[r²SCAN+rVV10] monoclinic La4LuON4 (C2/m): calculated band gap = 0.00 eV
[r2SCAN] tetragonal ScOs4Si2 (scandium osmium silicide) (P42/mnm): calculated band gap = 0.00 eV
[r2SCAN] La3Mg3HfTaO12 (P1): calculated band gap = 4.58 eV
[HSE06] Al8SnO14 (C2/m): calculated band gap = 4.00 eV
[HSE06] monoclinic RbCa2Mo2O8(OH)·H2O (Cc): calculated band gap = 5.98 eV
[r2SCAN] trigonal Hf2SnB3 (hafnium tin boride) (P-3m1): calculated band gap = 0.00 eV
[HSE06] Li2Mg2W2O9 (P-3c1): calculated band gap = 5.20 eV
[r2SCAN] Rb3LaIrO6 (R-3c): calculated band gap = 0.99 eV
[HSE06] GdTa7O19 (P-6c2): calculated band gap = 4.80 eV
[HSE06] cubic Bi3Fe5O12 (bismuth iron oxide) (Ia-3d): calculated band gap = 3.19 eV
[HSE06] cubic Li3LuN2 (lithium lutetium nitride) (Ia-3): calculated band gap = 3.11 eV
[HSE06] tetragonal Ba3SrTi4O12 (barium strontium titanium oxide) (I4mm): calculated band gap = 3.32 eV